DFT results

When Pd2Rb3CsH8 [P-4] is calculated with PBEsol, the mean electron mass is 1.03 m_e.
When K2RbCs3Sb2 [P3m1] is calculated with PBEsol (remark: doubtful: the gap is so narrow that the bands may be inverted), the mean electron mass is 0.15 m_e.
We ran LDA on PbZnTe2 [R3m] (+1% biaxial strain in the (0001) plane) and found that its mean electron mass is 0.27 m_e.
When orthorhombic HgO is calculated with r2SCAN+D3(BJ), the mean electron mass is 1.17 m_e.
When CS2 [P4_2/mnm] is calculated with optB88-vdW (remark: doubtful), the mean electron mass is 1.13 m_e.
When C7H8S [P2_1] (+3.6% biaxial strain in (010), no Poisson relaxation) is calculated with LDA, the mean electron mass is 1.70 m_e.
When Sn4Ti2SrBaO12 [I4mm] ((001)-plane biaxial strain: -2%) is calculated with PBEsol (remark: doubtful), the mean electron mass is 0.76 m_e.
When IrY6O12 [R-3] is calculated with r²SCAN (remark: doubtful), the mean electron mass is 2.39 m_e.
When YLaO3 [R-3] ((11-20)-plane biaxial strain: -0.75%) is calculated with PBEsol, the mean electron mass is 0.58 m_e.
When Cu2KRbC4 [P-4m2] (P = 6 GPa) is calculated with HSE06, the mean electron mass is 0.32 m_e.
We ran LDA on Bi2Si2O7 [C2/m] ((001)-plane biaxial strain: -0.5%) and found that its mean electron mass is 0.73 m_e.
When ZnCdMg4S6 [P2/m] (P = 8 GPa) is calculated with PBEsol, the mean electron mass is 0.31 m_e.
We ran r²SCAN on PbSr4Te5 [I4/mmm] and found that its mean electron mass is 0.19 m_e.
We ran HSE06 on NbAlSr2O6 [Fm-3m] ((111)-plane biaxial strain: +1.5%) (remark: doubtful: the result may have an error that comes from the set-up or the analysis) and found that its mean electron mass is 0.90 m_e.
We ran r²SCAN on AuInS2 [P42/m] (+1% biaxial strain in the (001) plane) (remark: doubtful: it relaxed to a cell whose proportions differ from the given one's by over 8%) and found that its mean electron mass is 1.96 m_e.
We ran PBEsol on Bi2MgSr2 [Cmc2_1] and found that its mean electron mass is 0.06 m_e.
When CdZn3Se2Te2 [R3m] is calculated with PBEsol, the mean electron mass is 0.07 m_e.
When C6H18Cr2N12 [R-3] is calculated with LDA (remark: doubtful), the mean electron mass is 5.80 m_e.
When beta-tridymite SiO2 [P63/mmc] is calculated with PBEsol, the mean electron mass is 0.58 m_e. In experiments on SiO2 (amorphous), the electron mass is 0.5 m_e (film, tunnelling effective mass, thermally grown thin oxide, Fowler-Nordheim tunnelling).
We ran r²SCAN on Al3In2P5 [R3m] (cell parameters taken from Ga2Al3P5) and found that its mean electron mass is 0.34 m_e.
When Ge6H16O4P2 [P-1] is calculated with r2SCAN+D3(BJ) (remark: doubtful), the mean electron mass is 0.61 m_e.
We ran HLE17 on CrLiNaO4 [I-4] and found that its mean electron mass is 7.06 m_e.
When CdPb4S2Te3 [Cm] is calculated with PBEsol, the mean electron mass is 0.19 m_e.
We ran LDA on C6H6Br2N2O [P-1] (cell parameters taken from C6H6I2N2O) and found that its mean electron mass is 2.93 m_e.
We ran SCAN on 9R perovskite BaSiO3 ((0001)-plane biaxial strain: +0.75%) and found that its mean electron mass is 0.41 m_e.
When TlNa2Cl5 [I4mm] is calculated with r²SCAN, the mean electron mass is 0.64 m_e.
When NiGaF5 [Immm] (on the lattice of ZnGaF5) is calculated with r²SCAN (remark: doubtful), the mean electron mass is 5.64 m_e.
We ran r²SCAN on YLaK2O4 [P2/m] (remark: doubtful) and found that its mean electron mass is 0.75 m_e.
We ran rSCAN on CdGeO3 [R-3c] (P = 5 GPa) and found that its mean electron mass is 0.22 m_e.
We ran r²SCAN on AuScBaTe3 [Cmcm] and found that its mean electron mass is 0.78 m_e.
We ran PBEsol on GeSiO4 [Fdd2] and found that its mean electron mass is 0.50 m_e.
When Nb6PbO16 [Amm2] is calculated with HSE06 (remark: doubtful), the mean electron mass is 0.62 m_e.